Computed values

* NiAuPd₃Ga in P6̄m2: HSE06 theoretical bandgap energy 0.0 eV
* Ti2Cu3 in I4/mmm: vdW-DF-cx theoretical bandgap energy 0.0 eV